Formula  System  Method  Remark  Result
dimerized Si(100) (2×1) with a single Cl chemisorbed on every dimer atom  one impact of a neutral 35 eV Ar atom, incident along the normal, aimed at a point 0.1 Å from the highest Si atom, on a line that passes 0.75 Å from Cl 1.9 Å above the top and 0.10 Å from Si at the top, slab at 0 K, depths below the host's highest atom, negative above it  r2SCAN molecular dynamics  one trajectory, not a mean  instantaneous projectile kinetic energy (t = 1 fs) 35.01 eV; instantaneous projectile kinetic energy (t = 6 fs) 34.94 eV; instantaneous projectile kinetic energy (t = 11 fs) 33.91 eV; instantaneous projectile kinetic energy (t = 16.2 fs) 27.85 eV; instantaneous projectile kinetic energy (t = 21.1 fs) 16.19 eV; instantaneous projectile kinetic energy (t = 22.6 fs) 13.40 eV
bare Pt(111)  one impact of a neutral 4 eV Xe atom, incident at 45° from the normal, on a line that passes 1.31 Å from Pt at the top and 1.61 Å from Pt at the top, slab at 0 K, depths below the host's highest atom, negative above it  r2SCAN molecular dynamics  one trajectory, not a mean  instantaneous projectile kinetic energy (t = 161 fs) 2.07 eV; instantaneous projectile kinetic energy (t = 173 fs) 2.03 eV; instantaneous projectile kinetic energy (t = 245 fs) 2.68 eV; instantaneous projectile kinetic energy (t = 305 fs) 2.76 eV; instantaneous projectile kinetic energy (t = 335 fs) 2.73 eV; instantaneous projectile kinetic energy (t = 407 fs) 2.67 eV
surface-fluorinated monoclinic HfO2(-111) (F areal density 18.3 nm⁻²)  one impact of a neutral 5 eV F atom, incident along the normal, on a line that passes 1.14 Å from F 1.0 Å above the top and 1.30 Å from Hf 0.5 Å below the top, slab at 0 K, at the moment of the greatest force on the projectile  r2SCAN molecular dynamics  the total energy wasn't well conserved; one trajectory, not a mean  kinetic energy of the projectile 3.28 eV
bare W(110) surface  one impact of a neutral 25 eV F atom, 0° off-normal, 0 K slab, initial line of flight 0.87 Å from W in the top layer and 0.84 Å from W at z = 2.1 Å, depth z positive into the slab from the outermost host atom  r2SCAN molecular dynamics  one trajectory, not a mean  instantaneous projectile kinetic energy (t = 0.5 fs) 26.97 eV; instantaneous projectile kinetic energy (t = 4.3 fs) 28.29 eV; instantaneous projectile kinetic energy (t = 8 fs) 29.22 eV; instantaneous projectile kinetic energy (t = 11.8 fs) 20.71 eV; instantaneous projectile kinetic energy (t = 13.8 fs) 11.58 eV; instantaneous projectile kinetic energy (t = 17 fs) 18.30 eV
(0001)-oriented graphite  one impact of a neutral 5 eV Ar atom, 45° off-normal incidence, aimed along a line 1.47 Å from one top-layer C atom and 0.92 Å from another, substrate temperature 0 K, depths relative to the highest substrate atom, negative above it  r2SCAN molecular dynamics  the total energy wasn't well conserved; one trajectory, not a mean  instantaneous projectile kinetic energy (t = 80.6 fs) 2.48 eV; instantaneous projectile kinetic energy (t = 98.8 fs) 2.64 eV; instantaneous projectile kinetic energy (t = 117 fs) 2.72 eV; instantaneous projectile kinetic energy (t = 135.2 fs) 2.74 eV; instantaneous projectile kinetic energy (t = 153.3 fs) 2.75 eV